DFT results

Crystal, Space group, Case, Theory, Remark, Result
"monoclinic ZrO2(-111), hydroxylated with 2.3 nm⁻² terminal OH, 2.3 nm⁻² bridging OH and 2.3 nm⁻² H2O", -, "reaction O-H* + Ta(NMe2)5 → O-Ta(NMe2)4* + HNMe2 (first ligand exchange), 1.33 nm² supercell", r2SCAN+rVV10, -, Bader charge of the reacting H atom at the transition state 0.60 e; Bader charge of the reacting Ta atom at the transition state 2.74 e; Bader charge of the reacting N atom at the transition state -1.22 e
melt-quenched amorphous InGaZnO4 (quench rate 270 K/ps), -, "Ga atom (bonded to 4 O; 3.23 Å from the defect) at interstitial H (charge -1; as a hydroxyl; nearest metals Zn at 2.3 Å, Zn at 2.4 Å, In at 3.0 Å, Ga at 3.0 Å and In at 3.0 Å)", HSE06 on r2SCAN geometries, "such values missed their lab check; a learned potential made the glass; metals trap two of the electrons, and in HSE06 such forms are almost never as stable as charge +1", quadrupole coupling C_Q of ⁷¹Ga -21.0 MHz
formation of SiHI* and H* from adsorbed SiH2I on (010)-oriented ScSi with Sc/Si surface termination (Miller indices for c < a < b), -, -, harmonic transition-state theory on RPBE//rev-vdW-DF2, "a bond is so stretched that an adsorbate may be little more than its pieces; the barrier may be far too high, as the path may not begin at the reactant's lowest pose; only an estimate, as no saddle converged; a reactant or product has no intact minimum", log10 of the forward rate constant in s⁻¹ (200 °C) 10.4; log10 of the forward rate constant in s⁻¹ (300 °C) 10.9; log10 of the forward rate constant in s⁻¹ (400 °C) 11.2
Fe_In defect near the interface between amorphous HfO2 and the amorphous In2O3 beneath it, -, 3.0 Å from interface 1 on the amorphous In2O3 side, TASK, one site in one model; a metastable level in HSE06; the glass itself may hold the carrier; includes a wider rearrangement of the stack; involves a charge at which the stack's own anions bond to each other, transition level above valence band of amorphous In2O3 (+2/+1) 1.03 eV
single Hf atom adsorbed on the pristine β-Si3N4(0001) surface, -, -, r2SCAN+rVV10, "a lower site may have been missed; the surface is metastable, as it has a lower form", distance to the nearest N atom (at the easiest hop's saddle) 1.89 Å; height above the clean surface's outermost atom (at the easiest hop's saddle) 1.27 Å; Bader charge (at the easiest hop's saddle) 1.37 e; magnitude of its Hirshfeld spin moment (at the easiest hop's saddle) 0.65 μB
diamond-cubic Ge, Fd-3m, "interstitial Co, charge +1, 2 unpaired electrons", r2SCAN + T-matrix, not checked against measurements; leaves out scattering by the defect's spin or reorientation, "lowest resonant phonon-scattering frequency (sharp or broad, from the scattering phase shifts) 3.4 THz"
tantalum disilicide, #180, "Cl_i migration, Cl adjacent to 5 Ta and 6 Si at the highest saddle of the three-dimensional diffusion path, with host Si shifted out of lattice positions", DFT (r2SCAN), -, vibrational energy ħω of Cl in the fixed host (lowest of three modes) 24 meV; vibrational energy ħω of Cl in the fixed host (middle of three modes) 28 meV; vibrational energy ħω of Cl in the fixed host (highest of three modes) 38 meV
the reaction MoO2F2* → MoO2F* + F* on Mo(110) precovered with 10.7 Si per nm², -, 1.12 nm² cell, RPBE//rev-vdW-DF2, "no saddle, as the path falls straight to the products; the top lies below the separated reactants or products", energy of the proposed path's top relative to the gas-phase reactant -1.17 eV
Rh(EtCp)(CO)2 adsorbed on Rh(111) precovered with 7.6 CO per nm², -, supercell area of 1.57 nm², RPBE//rev-vdW-DF2, the same calculation in rev-vdW-DF2 missed its lab check on clean surfaces; it may split as it lands, change in adsorption energy from the clean surface (positive if weaker) 1.21 eV
HfZrO4, P21, "Pt on Hf's site, an ordered alloy, with the pure elements as reservoirs", r2SCAN with HSE06 band edges, not checked against measurements, formation energy with Fermi level in mid gap 10.67 eV; most stable charge with Fermi level in mid gap -1 e
As_2O≡Ga• defect near the interface of Al2O3 on cation-ended In0.5Ga0.5As(001), -, "0.5 Å into the In0.5Ga0.5As from interface 1, the upper cation-terminated (001) face of In0.5Ga0.5As against Al2O3, total charge 0, reaction: Ga-H + H′2 → Ga-H′ + HH′", hybrid DFT (HSE06), one path at one site in one model; not checked against measurements, forward barrier 1.30 eV; reverse barrier 1.24 eV; reaction energy (final less initial state) 0.06 eV
aqueous etch step in which acetic acid breaks the Ga-O bond of the Ga2O3 model cluster Ga(OH)2(H2O)-OGa(OH)2(H2O), -, "3 extra explicit H2O, [etchant] = 1 M, incoming ligand coordinates to the metal first", ωB97M-V/SMD//B3LYP-D4, "this method missed its lab check; the change with temperature is unreliable; the metal has fewer neighbors than in many solids, so may react far more easily than its film; the metal may hold too few waters; ωB97M-V's barriers on metals are below measured ones; forms with a further bridge, which can be much lower, were left out", "Gibbs energy barrier at 80 °C (largest rise from the reactants or any minimum reached first) 55.4 kJ/mol; log10 of the Eyring rate per bond in s⁻¹ (80 °C, 1 mol/L of etchant) 4.7"